| Formula | Case | Theory | Remark | Result |
|---|---|---|---|---|
| InGaZnO₄ in a low-density amorphous state at 5.53 g/cm³ | O atom (bonded to 2 In and 1 Ga; to 3 In and 1 Ga without the defect; 3.33 Å from the defect) at an O vacancy holding one H (charge -1; as H on metal; the missing O was bonded to 3 In and 1 Ga; nearest metals Ga at 1.9 Å, In at 2.6 Å, In at 2.7 Å, In at 3.1 Å and Ga at 3.2 Å) | LAK on r2SCAN geometries | such values missed their lab check; a learned potential made the glass; metals trap two of the electrons, and in HSE06 such forms are almost never as stable as charge +1; includes a lasting rearrangement of the glass | oxygen-17 quadrupolar coupling C_Q 4.83 MHz |
| amorphous In-Ga-Zn oxide (In:Ga:Zn = 2:2:1) | O atom (bonded to 3 In and 1 Ga; 3.67 Å from the defect) at interstitial H (charge -1; as a hydroxyl; nearest metals Zn at 2.4 Å, Zn at 2.5 Å, In at 2.8 Å, In at 2.9 Å and In at 2.9 Å) | r2SCAN | such values missed their lab check; a learned potential made the glass; metals trap two of the electrons, and in HSE06 such forms are almost never as stable as charge +1; includes a lasting rearrangement of the glass | oxygen-17 quadrupolar coupling C_Q -1.99 MHz; asymmetry ηQ of the quadrupole coupling tensor 0.67 |
| non-crystalline In-Ga oxide of metal composition In:Ga = 3:1 | O atom (bonded to 3 In at 2.08 to 2.21 Å), defect-free, quenched sample 2 | HSE06 on r2SCAN geometries | such values missed their lab check; a learned potential made the glass | oxygen-17 quadrupolar coupling C_Q 5.39 MHz |
| In-Ga-Zn oxide (amorphous, 3:1:2 metal atomic ratio) | O atom (neighbours Ga at 1.83 Å (which has 4 O), Zn at 1.86 Å (4 O), In at 2.08 Å (5 O); 3.05 Å from the defect) at an O vacancy holding one H (charge +1; as H on metal; the missing O was bonded to 2 In, 1 Ga and 1 Zn; nearest metals In at 2.0 Å, In at 2.2 Å, Ga at 2.3 Å, Zn at 2.9 Å and Ga at 3.3 Å) | HSE06 on r2SCAN geometries | such values missed their lab check; a learned potential made the glass | oxygen-17 quadrupolar coupling C_Q 5.41 MHz; asymmetry ηQ of the quadrupole coupling tensor 0.25 |